First-principles data

Mg2CoSn (P63/mmc) was studied in HSE06, where its density of states within about 0.2 eV of the Fermi energy equals 0.392 states/eV per atom, its arithmetic mean of the Voigt and Reuss shear moduli equals 44.62 GPa, its E<sub>Hill</sub> equals 113.2 GPa, its elastic stiffness constant C<sub>11</sub> equals 162.8 GPa, its elastic stiffness constant C<sub>12</sub> equals 90.32 GPa and its elastic stiffness constant C<sub>13</sub> equals 37.30 GPa.